Computed values

We ran PBE0-D3(BJ)//ωB97X-D3(BJ) on the Fe(CO)₃⁺ + N₂ + 2e⁻ channel in electron ionization of gas-phase Fe(CO)₃(N₂) (remark: not checked against measurements) and found that its thermodynamic threshold energy at 0 K is 7.72 eV. When SiHCH₃ adsorbate on Mo₃Si(110), Si-terminated is calculated with rev-vdW-DF2 (remark: some starts fell apart, so it may be short-lived), the q_Bader(ads) is -0.11 e, the ΔWF on adsorption, 1.35 nm² per adsorbate is -0.37 eV and the highest harmonic vibrational frequency of the adsorbate is 3041 cm^-1. When As_Al in zinc-blende aluminum arsenide [No. 216] (in its lowest form at each charge) is calculated with HSE06 (remark: not checked against measurements), the relaxation volume for q = +2, E_F at the VBM is 2.5 Å3, the relaxation volume for q = +2, E_F at the CBM is -4.4 Å3, the change in formation energy per unit tensile biaxial strain in the (001) plane for charge state +2 with the Fermi level at the valence band maximum is -12 meV/% and the strain derivative of the defect formation energy under uniaxial tension along [110], charge state +2, Fermi level at the VBM is -6 meV/%. We ran r2SCAN-D4//ωB97X-D3(BJ) on gas-phase negative ion formation via e⁻ + HCOOH → O₂CH + H⁻ (parent molecule: formic acid) (remark: not checked against measurements) and found that its thermodynamic threshold energy at 0 K is 3.71 eV. We ran ωB97M-V/SMD//B3LYP-D4 on the intermediate in the aqueous cleavage of the Si-N bond of Si(OH)3-N(SiH3)2 (a cluster model of silicon nitride) by HF with H3O⁺ (3 further explicit waters, etchant at 1 mol/L, its parts already together, associative path; at this point: adduct) and found that its Wiberg bond order between the central Si and the leaving N is 0.39, its IAO net charge q(Si) of the central atom is 1.91 e, its IAO charge on the leaving N is -1.09 e and its new-bond Si–F Wiberg index is 0.53. When the gas-phase dissociative ionization e⁻ + AsH(tBu) → As(tBu)⁺ (rearranged) + H + 2 e⁻ is calculated with ωB97M-V//ωB97X-D3(BJ) (remark: not checked against measurements), the thermodynamic threshold energy at 0 K is 10.66 eV. We ran r2SCAN on a Zn atom (bonded to 4 O; 3.67 Å from the defect) at an O vacancy (charge +2; the missing O was bonded to 3 In; nearest metals In at 2.3 Å, In at 2.4 Å, In at 3.0 Å, Ga at 3.5 Å and In at 3.6 Å) in amorphous InGaZnO4 of low density (5.53 g/cm³) (remark: such values missed their lab check; a learned potential made the glass; includes a lasting rearrangement of the glass) and found that its ⁶⁷Zn NQCC (C_Q) is -29.9 MHz and its asymmetry parameter η of the electric field gradient tensor is 0.87. When gaseous As(vinyl)3 is calculated with PBE0-D3(BJ), the total dipole moment is 0.83 D, the highest occupied molecular orbital eigenvalue, ε_HOMO is -6.75 eV, the calculated HOMO-LUMO energy gap is 6.10 eV, the ZPVE is 333.9 kJ mol⁻¹, the standard entropy S° at 298 K is 405 J/(mol K) and the harmonic wavenumber of the strongest infrared band is 619 cm^-1. We ran optB88-vdW//rev-vdW-DF2 on the reaction Ti(CH3CH(CH3)O)4* → Ti(CH3CH(CH3)O)3(CH3C(CH3)O)* + H* on Al-terminated γ-TiAl(110) (remark: the same calculation in rev-vdW-DF2 missed its lab check) and found that its activation barrier relative to the adsorbed reactant is 1.70 eV and its transition-state energy relative to the gas-phase reactant is -1.87 eV. When the gas-phase reaction Pt(EtCp)Me3 → Pt(EtCp)Me2 + Me is calculated with CCSD(T)//PBE0-D3(BJ) (remark: not checked against measurements), the enthalpy of bond dissociation at 298 K is 225.8 kJ mol⁻¹. We ran CCSD(T)//ωB97X-D3(BJ) on the gas-phase proton-transfer reaction Al(CH₃)₂Cl + HI → Al(CH₃)₂I + HCl and found that its enthalpy change of the reaction at 298 K is 10.9 kJ mol⁻¹. We ran optB88-vdW//rev-vdW-DF2 on HCO* dissociation to CO* and H* on C54-phase TiSi₂(131) with mixed Si/Ti termination (indexed with a < b < c) (remark: not checked against measurements) and found that its ΔE_rxn (species adsorbed separately) is 0.27 eV.